DFT results

- a rearranged form of amorphous InGaZnO4 with OH, after adsorbing 0.9 HF per nm², 1.16 nm² cell: r2SCAN+rVV10 (remark: one patch of a glass that a learned potential made) total number of ruptured back bonds in the cell 0.0
- reaction Cu(dmap)* + O* → Cu(CH3N(CH3)CH2C(CH3)O)* + OH* on Cu(111), dmap: 1-dimethylamino-2-propoxide: rev-vdW-DF2 d_TS(C-H), breaking bond 1.42 Å, transition-state H–O distance for the bond being formed 1.19 Å, ν_imag of the transition state (magnitude, slab frozen) 1313 1/cm, net Bader charge of the adsorbate at the transition state -0.95 e, zero-point vibrational energy correction to the forward reaction barrier -0.19 eV
- interstitial H in a non-crystalline In-Ga-Zn mixed oxide (In:Ga:Zn = 2:1:3 by moles of metal), q = -1, hydroxyl site: O coordinated by In (2.17 Å), In (2.28 Å), In (2.46 Å), next O 1.4 Å away from H: r²SCAN (remark: a learned potential made the glass; this method's wavenumbers just missed their lab check) ω(O-H), harmonic stretch 2098 1/cm, R_O-H 1.051 Å, H Bader charge 0.62 e
- anatase titanium dioxide (I4_1/amd, #141), Sb dopant on a Ti site (Sb_Ti), charge +1, atom: O with 1 Sb at 1.98 Å and 2 Ti at 2.01 Å, 2.0 Å from the defect: r²SCAN ground-state q_Bader(O) -1.21 e, Δq_Bader(O) relative to the pristine bulk -0.05 e
- indium at the commensurate interface between Cu(111) and the Ta-terminated (0001) surface of trigonal Ta2N, 0.72 nm² of interface per solute atom, surface cell ratio 13:9, relative rotation 13.9°, residual Ta2N strain -1.2% / -1.2%: PBEsol (remark: the same calculation in r2SCAN missed its lab check; an idealized interface, with no sites tried inside the Ta2N; the conductor would break within itself first) Rice-Wang change in cleavage work per impurity atom (negative when embrittling), impurity left on the Cu side of the cleaved interface -0.94 eV
- the gas-phase reaction Cu(hfac)(cod) → Cu(hfac) + cod, cod: 1,5-cyclooctadiene, hfac: hexafluoroacetylacetonate: a collision-limit estimate on r2SCAN-D4//PBE0-D3(BJ) with Lindemann falloff (remark: not checked against measurements) log₁₀ k_ub (s⁻¹), upper bound at T = 300 °C and p(N2) = 100 Pa -0.3
- isolated neutral Fe–Re atom pair, lowest state found, impact parameter b = 0, vs. E_cm: scalar-relativistic LDA (remark: not checked against measurements; lacks spin-orbit coupling, which matters here) closest-approach distance at 1 eV 1.527 Å, closest-approach distance at 3 eV 1.483 Å, closest-approach distance at 10 eV 1.382 Å, closest-approach distance at 30 eV 1.239 Å, closest-approach distance at 100 eV 1.039 Å
- gaseous HfCp2(NH2), name: amidobis(cyclopentadienyl)hafnium: B2GP-PLYP-D3(BJ)//ωB97X-D3(BJ) (remark: not checked against measurements) vertical ionization energy 5.27 eV, adiabatic ionisation potential (AIP) 5.26 eV
- CH2CH adsorbed on the Mo(110) surface: rev-vdW-DF2 (remark: some starts fell apart, so it may be short-lived) shortest interfacial C–Mo bond, adsorbate C to surface Mo 2.21 Å, shortest interfacial H–Mo bond, adsorbate H to surface Mo 2.05 Å, max. C-H bond length (adsorbate) 1.15 Å, internal C-C bond length of the adsorbate 1.48 Å
- gaseous Ta(SH)5⁺, doublet, cation of: pentakis(sulfanyl)tantalum: ωB97X-D3(BJ) E_ZPE 1.306 eV
- β-Ga2O3 (C2/m) with 2.78% H occupancy of the O sublattice (N_H = 1.6×10²¹ cm⁻³), neutral impurity under periodic boundary conditions, site surrounded by 3 Ga (1 being tetrahedral), site-symmetry group m (C_s), cell held at the undoped r2SCAN lattice, without spin-orbit coupling: TASK on r2SCAN geometries (remark: not checked against measurements; another form is close in energy, and other methods may prefer it; the mass is rough, as the band is strongly mixed) zone-folding-corrected Fermi velocity ratio v_F(doped)/v_F(undoped band) 0.75
- tungsten carbide (P-6m2, #187), vacancy-assisted Mo migration, replacing tungsten, with a tungsten-site vacancy as its partner: r²SCAN (remark: this method missed its lab check) Q at fixed vacancy concentration 3.93 eV
- low-cristobalite SiO2(101) (single-silanol coverage: 4.9 nm⁻²), band of the Si-O stretch of O bonded to Hf and Si (mixed with the Hf-O stretch of O bonded to Hf and Si; motion of the slab's own bonds; one mode per cell) at the reacting site after the step O-HfCl3* + H2S → O-HfCl2(SH)* + HCl (earlier: HfCl4 binds at O-H and loses Cl as HCl), computational cell 1.6 nm² in area: PBEsol (remark: not checked against measurements; the product may have lower forms) I_IR per cell (E ⊥ surface) 280 km/mol
- MgAl2O4 spinel (Fd-3m), Ga on Mg's site: HSE06 (remark: a lower state may be missing; a further charge may be stable; this method missed its lab check) most positive stable charge state 1 e, lowest value of q among the stable charge states -1 e
- aqueous equilibrium [NbO(OH)4(H2O)]⁻ + C4H6O6 ⇌ [NbO(C4H4O6)(OH)2]⁻ + 3 H2O, ligand, in any protonation state: L-tartrate: ωB97M-V/C-PCM//B3LYP-D4 with no outer waters (remark: not checked against measurements, and ωB97M-V/SMD's mean absolute error on binding constants is 8.1 log units) common logarithm of the reaction equilibrium constant at 25 °C 14.6
- clean, 2×1-reconstructed (001) face of silicon, band of the rock of SiH3 bonded to Si (the lower in wavenumber of 2 such; one mode per cell) at the reacting site after the step Si2H6(g) → Si2H5* + H* (at the two atoms of one dimer (bare Si and bare C)), computational cell 2.4 nm² in area: rev-vdW-DF2 (remark: not checked against measurements; the product may have lower forms) I_IR per cell (E ⊥ surface) 7.0 km/mol
- gas-phase dissociation RhCp(CO)(py)⁺ → RhCp(py)⁺ (rearranged) + CO, py: pyridine: ωB97M-V//ωB97X-D3(BJ) (remark: not checked against measurements) E_diss at 0 K 1.53 eV
- Ir2 Lu5 (C2/c, #15), r2SCAN-relaxed structure, b < c < a: LAK + Boltzmann transport with a constant mean free path (remark: the same calculation in r2SCAN missed its lab check) effective carrier density derived from the magnitude of the averaged Hall coefficient at 295 K 0.928 ×10²² cm⁻³, μ_H/λ at 295 K (mean free path λ in nm) 2.06 cm²/Vs
- cyclo-CH(CH3)CH2CH2CH2CH2 adsorbed on the Hf/N-terminated HfN(100) surface: detailed balance with unit sticking on r2SCAN+rVV10//rev-vdW-DF2 (remark: the same calculation in rev-vdW-DF2 missed its lab check on binding energies; the program warned about an electronic state) log10(k_des/s⁻¹) at 200 °C 9.2, log10(k_des/s⁻¹) at 300 °C 10.4, log10(k_des/s⁻¹) at 400 °C 11.2
- the gas-phase dissociation CF3COF → CF2CFO + F, parent molecule: trifluoroacetyl fluoride: B2GP-PLYP-D3(BJ)//ωB97X-D3(BJ) (remark: not checked against measurements) bond strength (BDE, 0 K) 4.88 eV
- an adlayer of atomic Si on Ir(211), 1.09 nm² cell: rev-vdW-DF2 work function at a coverage of 7.3 per nm² 5.10 eV, Δq_Bader per adsorbate (mean, negative for electron gain) at 7.3 nm⁻² 0.79 e, work function at a coverage of 9.1 per nm² 5.11 eV, Δq_Bader per adsorbate (mean, negative for electron gain) at 9.1 nm⁻² 0.74 e, work function at a coverage of 11.0 per nm² 5.05 eV, Δq_Bader per adsorbate (mean, negative for electron gain) at 11.0 nm⁻² 0.71 e
- 4H-silicon carbide, H–O defect pair (H_i–O_i), 4H polytype, charge 0, spin 1/2, about C1 symmetry, nucleus: C with 4 Si at 1.83 to 1.87 Å, 1.83 Å from the atom with the most spin: HSE06 (remark: this charge is never the stable one) carbon-13 contact hyperfine coupling 34.7 MHz, ¹³C anisotropic hyperfine parameter b (A∥ = a + 2b) 0.61 MHz, Voronoi spin population of the atom 0.027 electrons, N_s↑ − N_s↓ in the atom's PAW sphere 0.004 electrons, p-projected spin magnetization within the atom's PAW sphere -0.001 electrons
- Ir3 Sn7 (Im-3m, #229), cell and coordinates from the r²SCAN meta-GGA: r2SCAN + Boltzmann transport with a constant mean free path (remark: this method missed its lab check) 295 K ordinary Hall coeff. (low field, − for electrons, + for holes) 171 ×10⁻¹⁰ m³/C
- amorphous AlOF (a-AlOF), reaction Al(NMe2)* + F* + HNMe2(g) → Al(NMe2)2* + HF(g) at a top Al atom (originally bonded to 4 F and 2 O), after surface restructuring, in a cell of 1.39 nm²: ωB97M-V//r2SCAN+rVV10 (remark: not checked against measurements; one site of one small amorphous model) ligand uptake energy (negative = exothermic) 0.80 eV
- TiN(111), with a full layer of NH in the places of the next N, band of the bend of NH bonded to three Ti (mixed with the skeletal bend at NH bonded to three Ti; the 3rd highest in wavenumber of 3 such; 17 modes per cell), computational cell 0.9 nm² in area: rev-vdW-DF2 (remark: not checked against measurements; an idealized termination) I_IR per cell (E ⊥ surface) 0.1 km/mol
- gas-phase reaction SnCl3(NHiPr) → SnHCl3 + HN=CMe2: transition-state theory on CCSD(T)//PBE0-D3(BJ) (remark: not checked against measurements) common logarithm of the unimolecular rate coefficient in the high-pressure limit (s⁻¹), 200 °C -11.1, common logarithm of the unimolecular rate coefficient in the high-pressure limit (s⁻¹), 300 °C -6.9, common logarithm of the unimolecular rate coefficient in the high-pressure limit (s⁻¹), 400 °C -3.8
- InF2⁻ + I dissociation channel of electron attachment to an isolated InF2I molecule: B2GP-PLYP-D3(BJ)//ωB97X-D3(BJ) (remark: not checked against measurements) minimum energy thermochemically required for the reaction at 0 K -0.59 eV
- OH-covered Cu2O(100) (5.6 bridging OH per nm²), a model for native Cu oxide, reaction [C2H3O2]* + Hf(NMe2)4 → NMe2* + [C2H3O2]Hf(NMe2)3* (Hf(NMe2)4 = tetrakis(dimethylamido)hafnium) at a full inhibitor layer of acetic acid (bound by AcOH + OH* → C2H3O2* + H2O; 5.6 per nm²), cell footprint 1.43 nm², gas pressure set to 10 Pa: transition-state theory on HSE06-D3(BJ)//r2SCAN+rVV10 (remark: not checked against measurements; an unconfirmed saddle; with estimated vibrations) Arrhenius activation energy of the reaction from the adsorbed state at 250 °C 1.48 eV, log10[k(250 °C)/s⁻¹] for the adsorbed precursor state reacting -1.1, log10(forward TOF / s⁻¹) at 250 °C, without the back reaction -18.1
- gas-phase reaction GeF4(py) → GeF4 + pyridine, py: pyridine: PBE0-D3(BJ) length of the Ge-N bond to the dissociating ligand before dissociation 2.116 Å, summed Wiberg-Mayer bond order to the departing ligand 0.41, relaxed force constant of the bond that breaks 90 N/m, QTAIM charge of the leaving ligand in the reactant 0.18 e, electronic dissociation energy with fragments kept at their geometries in the reactant 166 kJ mol⁻¹
- Ge1 Hf1 Rh1 (P-62m, #189), cell and coordinates from the r²SCAN meta-GGA: PBEsol + Boltzmann transport with a constant mean free path (remark: not checked against measurements) relative resistivity change in a transverse magnetic field (orbital effect, averaged over three axes, B times mean free path of 100 T nm) 1.5 %, relative resistivity change in a transverse magnetic field (orbital effect, averaged over three axes, B times mean free path of 1000 T nm) 56 %, longitudinal orbital MR (three-axis average, field × mean free path = 100 T nm) 0.73 %, longitudinal orbital MR (three-axis average, field × mean free path = 1000 T nm) 18 %
- gas-phase dissociative ionization e⁻ + BEt3 → BEt2⁺ + C2H5 + 2 e⁻: B2GP-PLYP-D3(BJ)//ωB97X-D3(BJ) (remark: not checked against measurements) minimum energy thermochemically required for the reaction at 0 K 9.99 eV
- non-crystalline Ga-Zn oxide of metal composition Ga:Zn = 2:1, Ga atom (bonded to 4 O; 3.38 Å from the defect) at an O vacancy (charge +2; the missing O was bonded to 2 Ga and 2 Zn; nearest metals Ga at 1.8 Å, Zn at 2.3 Å, Zn at 2.6 Å, Ga at 2.6 Å and Zn at 3.0 Å): r²SCAN (remark: not checked against measurements; a learned potential made the glass; includes a lasting rearrangement of the glass; without the cell's charged background, about 0.2 eV higher per unit of positive charge; with the core hole its sign may differ) initial-state Ga 1s binding energy relative to the average for gallium in the defect-free film 0.39 eV, Ga 1s binding energy shift without final-state effects, relative to the same atom in the absence of the defect 0.14 eV